Simulation summary

According to vdW-DF3-opt1, Hg substituting for Cu in chalcopyrite CuInSe2 (I-42d) (1 in 8) (remark: doubtful: it includes the strain energy of another functional's geometry) has a substitution energy of 0.92 eV.
According to DFT-PBEsol, substitutional Cd on the Ag site (Cd_Ag) in Co7Ag (P1) (sublattice concentration 1/4) has a substitution energy of -0.02 eV.